DFT results

Task: estimate the r2SCAN meta-GGA result for Mn at an interstitial site in cuprite red copper oxide (remark: a lower state may be missing; the guest may have taken a host atom's site).
Answer: no. of unpaired electrons for defect charge +1 4 and Mn local moment for q = +1 (PAW sphere) 3.85 μB

Task: estimate the r2SCAN meta-GGA result for substitutional Zr on the La site in rhombohedral perovskite lanthanum aluminium oxide (remark: the spin is unsure).
Answer: no. of unpaired electrons for defect charge +1 0.0, no. of unpaired electrons for defect charge 0 1 and Zr local moment for q = 0 (PAW sphere) 0.63 μB

Task: estimate the r2SCAN meta-GGA result for substitutional Bi on the Zn site in sphalerite (zinc monosulfide).
Answer: no. of unpaired electrons for defect charge +1 0.0, no. of unpaired electrons for defect charge 0 1, no. of unpaired electrons for defect charge -1 0.0 and Bi local moment for q = 0 (PAW sphere) 0.46 μB

Q: What does r2SCAN meta-GGA give for substitutional K on the Y site in yttrium aluminum garnet (Y3Al5O12)?
A: The no. of unpaired electrons for defect charge -1 is 1 and the no. of unpaired electrons for defect charge -2 is 0.0.

Q: What does r2SCAN+rVV10 give for substitutional P on the Mg site in ordered Mg0.5Zn0.5Se (P-4m2) (an ordered alloy)?
A: The no. of unpaired electrons for defect charge +3 is 0.0, the no. of unpaired electrons for defect charge +2 is 1, the no. of unpaired electrons for defect charge +1 is 0.0, the no. of unpaired electrons for defect charge 0 is 1, the no. of unpaired electrons for defect charge -1 is 0.0 and the P local moment for q = +2 (PAW sphere) is 0.13 μB.

Task: estimate the r2SCAN meta-GGA result for substitutional Rh on the Ti site in lead zirconate titanate 50/50 (Pb2ZrTiO6) (R3m) (remark: the spin is unsure).
Answer: no. of unpaired electrons for defect charge +2 3, no. of unpaired electrons for defect charge +1 2, no. of unpaired electrons for defect charge 0 1, no. of unpaired electrons for defect charge -1 0.0, no. of unpaired electrons for defect charge -3 0.0 and Rh local moment for q = +2 (PAW sphere) 1.28 μB